Compound & Space group & Method & Remark & In2O3–Al2O3 mixing energy (R-3c endmembers as reference) [meV atom⁻¹] \\
\hline
rhombohedral AlInO3 & R3c & r2SCAN & doubtful: it includes the strain energy of another functional's geometry & 51.73 \\